{"formula": "CaNbO2N", "sg": "Pmc21", "xc": "r²SCAN", "electron–phonon contribution to dE_g/dT near 300 K (r2SCAN phonons, no thermal expansion) [meV/K]": -0.523}
{"formula": "Rb2Ti2O5", "sg": "C2/m", "xc": "r²SCAN", "electron–phonon contribution to dE_g/dT near 300 K (r2SCAN phonons, no thermal expansion) [meV/K]": -0.695}